Computed values

crystal & space group & system & method & remark & result \\
\hline
Al$_{2}$Sc & Fd$\bar{3}$m, #227 & unsupported (110) film with a thickness of 0.36 nm, made, 3 atomic layers, Al-terminated on both sides, T = 300 K, transport along [1$\bar{1}$0], projected onto atomic spheres & r2SCAN meta-GGA & magnetic here, unlike the bulk, perhaps spuriously & proportion of the total ballistic conductance G$_{bal}$ in atomic plane 1 from the top (a plane of aluminum) 12.9 %; G$_{layer}$/G$_{total}$ (ballistic, layer 2 from the top, Al/Sc) 74.2 % \\
Si$_{2}$Zr & Cmcm, #63 & unsupported Ø 0.84 nm nanowire with [001] axial orientation, made, 12 atoms per unit cell, composition Zr$_{4}$Si$_{8}$, T = 300 K, transport along the wire axis, projected onto atomic spheres & r2SCAN meta-GGA & magnetic here, unlike the bulk, perhaps spuriously; another spin state competes & ballistic conductance fraction at undercoordinated sites 90.0 % \\
HfSi$_{2}$ & Cmcm, #63 & unsupported (110) film with a thickness of 0.83 nm, made, 14-layer slab, Si-terminated on both sides, outermost Si–Si interlayer spacing 0.38 Å before relaxation, transport along [001] at 300 K, projected onto atomic spheres & r2SCAN meta-GGA & - & proportion of the total ballistic conductance G$_{bal}$ in atomic plane 1 from the top (a plane of silicon) 7.4 %; proportion of the total ballistic conductance G$_{bal}$ in atomic plane 2 from the top (a plane of silicon) 5.7 %; proportion of the total ballistic conductance G$_{bal}$ in atomic plane 3 from the top (a plane of silicon) 7.3 %; proportion of the total ballistic conductance G$_{bal}$ in atomic plane 4 from the top (a plane of hafnium) 12.6 %; proportion of the total ballistic conductance G$_{bal}$ in atomic plane 5 from the top (a plane of hafnium) 11.9 %; proportion of the total ballistic conductance G$_{bal}$ in atomic plane 6 from the top (a plane of silicon) 3.5 % \\
Ti & P6$_{3}$/mmc, #194 & unsupported (10$\bar{1}$0) film with a thickness of 1.78 nm, made, film of 14 atomic layers, two Ti-terminated surfaces cut 0.85 Å above the underlying layer, conduction along [1$\bar{2}$10] at 300 K, site-projected using atomic spheres & r2SCAN meta-GGA & magnetic here, unlike the bulk, perhaps spuriously; functionals differ widely on its moments; the density wasn't fully converged; its bands differ slightly from the self-consistent ones & G$_{layer}$/G$_{total}$ (ballistic, layer 13 from the top) 7.7 %; G$_{layer}$/G$_{total}$ (ballistic, layer 14 from the top) 11.2 % \\
NiSi & Pnma, #62 & unsupported (100) film with a thickness of 1.28 nm, made, 20 atomic layers, Si termination top and bottom, bulk-truncated d$_{12}$(Si–Ni) = 0.87 Å, ordered F adatoms (5.4 nm⁻²) on the top face only, 300 K, I ∥ [010], site-projected within atomic spheres & r2SCAN meta-GGA & - & ballistic conductance projected onto the F adsorbate, normalized to the total 0.5 %; proportion of the total ballistic conductance G$_{bal}$ in atomic plane 1 from the top (a plane of silicon) 1.8 %; proportion of the total ballistic conductance G$_{bal}$ in atomic plane 2 from the top (a plane of nickel) 12.7 %; proportion of the total ballistic conductance G$_{bal}$ in atomic plane 3 from the top (a plane of nickel) 7.2 %; proportion of the total ballistic conductance G$_{bal}$ in atomic plane 4 from the top (a plane of silicon) 1.8 %; proportion of the total ballistic conductance G$_{bal}$ in atomic plane 5 from the top (a plane of silicon) 2.1 % \\